Calculated properties

## alpha-quartz silica, point defect Pt_Si, charge +1, spin 1/2, about C2 symmetry, nucleus: O with 1 Si at 1.68 Å and 1 Pt at 1.83 Å, 1.83 Å from the atom with the most spin, mean of 2 alike
r²SCAN on HSE06 geometries results
remark: the ground state is unsure; in a test radical the isotropic part was over 25% off the all-electron value
isotropic ¹⁷O HFCC: -2.94 MHz
¹⁷O dipolar hyperfine coupling T (A∥ = a_iso + 2T): -20.9 MHz

## m-hafnia, point defect Ti_Hf, charge -2, spin 1, about C1 symmetry, nucleus: O with 3 Hf at 2.09 to 2.18 Å and 1 Ti at 2.29 Å, 2.29 Å from the atom with the most spin
HSE results
isotropic ¹⁷O HFCC: 1.76 MHz
¹⁷O dipolar hyperfine coupling T (A∥ = a_iso + 2T): 0.47 MHz
¹⁷O quadrupolar coupling constant CQ: -0.55 MHz
asymmetry parameter η: 0.84
N↑ − N↓ in the atom's Voronoi cell: 0.029 electrons
s-orbital spin population in the atom's PAW sphere: -0.001 electrons

## alpha-aluminum oxide, Hᵢ-Hᵢ complex, charge -1, spin 1/2, about C1 symmetry, nucleus: O with 4 Al at 1.88 to 1.98 Å and 1 H at 2.01 Å, 2.01 Å from the atom with the most spin
r²SCAN on HSE06 geometries results
remark: this charge is never the stable one; in a test radical the isotropic part was over 25% off the all-electron value
isotropic ¹⁷O HFCC: -43.3 MHz
¹⁷O dipolar hyperfine coupling T (A∥ = a_iso + 2T): -10.3 MHz

## InGaZnO4 (space group P2/m), interstitial F, Ga and Zn ordered in rows, charge +2, spin 3/2, about Cs symmetry, nucleus: O with 1 Ga at 1.90 Å and 2 Zn at 1.98 to 2.02 Å, 6.61 Å from the atom with the most spin, mean of 2 alike
HSE results
isotropic ¹⁷O HFCC: -19.6 MHz
¹⁷O dipolar hyperfine coupling T (A∥ = a_iso + 2T): -19.2 MHz
¹⁷O quadrupolar coupling constant CQ: -5.14 MHz
asymmetry parameter η: 0.73
N↑ − N↓ in the atom's Voronoi cell: 0.349 electrons
s-orbital spin population in the atom's PAW sphere: 0.009 electrons

## C-type yttria, point defect F_O, charge 0, spin 1/2, about C1 symmetry, nucleus: O with 4 Y at 2.21 to 2.29 Å, 4.32 Å from the atom with the most spin
DD-PBE0 on HSE06 geometries results
remark: this charge is never the stable one
isotropic ¹⁷O HFCC: -14.5 MHz
¹⁷O dipolar hyperfine coupling T (A∥ = a_iso + 2T): -3.56 MHz
¹⁷O quadrupolar coupling constant CQ: -0.88 MHz
N↑ − N↓ in the atom's Voronoi cell: 0.065 electrons

## wurtzite zinc oxide (space group P6₃mc, #186), V_O-N_O complex, charge +2, spin 1/2, about Cs symmetry, nucleus: O with 4 Zn at 1.89 to 2.01 Å, 3.24 Å from the atom with the most spin, mean of 2 alike
r²SCAN on HSE06 geometries results
remark: in a test radical the isotropic part was over 25% off the all-electron value
isotropic ¹⁷O HFCC: -1.36 MHz
¹⁷O dipolar hyperfine coupling T (A∥ = a_iso + 2T): -3.17 MHz

## monoclinic zirconium dioxide, point defect Al_Zr, charge +1, spin 1, about C1 symmetry, nucleus: O with 3 Zr at 2.15 to 2.23 Å, 2.6 Å from the atom with the most spin
r²SCAN on HSE06 geometries results
remark: a lower, rearranged state exists; in a test radical the isotropic part was over 25% off the all-electron value
isotropic ¹⁷O HFCC: -44.3 MHz
¹⁷O dipolar hyperfine coupling T (A∥ = a_iso + 2T): -54.0 MHz

## monoclinic HZO (HfZrO₄) (space group Pc, #7), V_O-C_O complex, polar orthorhombic phase, Hf and Zr in alternate (001) planes, charge +1, spin 1/2, on the O site with 2 Hf and 2 Zr at a mean 2.19 Å and the O site with 2 Hf and 2 Zr at a mean 2.19 Å, about C1 symmetry, nucleus: O with 2 Hf at 2.06 to 2.12 Å and 1 Zr at 2.11 Å, 2.83 Å from the atom with the most spin
HSE results
remark: this charge is never the stable one
isotropic ¹⁷O HFCC: -8.26 MHz
¹⁷O dipolar hyperfine coupling T (A∥ = a_iso + 2T): -4.30 MHz
¹⁷O quadrupolar coupling constant CQ: 1.45 MHz
asymmetry parameter η: 0.52
N↑ − N↓ in the atom's Voronoi cell: 0.026 electrons
s-orbital spin population in the atom's PAW sphere: 0.001 electrons

## beta-gallium(III) oxide (space group C2/m, #12), point defect V_Ga, charge 0, spin 1/2, on the Ga site with 4 O at a mean 1.84 Å, about C1 symmetry, nucleus: O with 1 O at 1.31 Å and 1 Ga at 2.20 Å, with the most spin
HSE results
remark: this charge is never the stable one
isotropic ¹⁷O HFCC: -52.2 MHz
¹⁷O dipolar hyperfine coupling T (A∥ = a_iso + 2T): -102 MHz
¹⁷O quadrupolar coupling constant CQ: 16.3 MHz
asymmetry parameter η: 0.76
N↑ − N↓ in the atom's Voronoi cell: 0.592 electrons
s-orbital spin population in the atom's PAW sphere: 0.010 electrons

## anatase titanium dioxide, point defect V_Ti, charge 0, spin 1, about C1 symmetry, nucleus: O with 3 Ti at 1.87 to 2.15 Å, 3.53 Å from the atom with the most spin
DD-PBE0 on HSE06 geometries results
remark: the state is in doubt
isotropic ¹⁷O HFCC: -1.36 MHz
¹⁷O dipolar hyperfine coupling T (A∥ = a_iso + 2T): -1.30 MHz
¹⁷O quadrupolar coupling constant CQ: -2.33 MHz
N↑ − N↓ in the atom's Voronoi cell: 0.013 electrons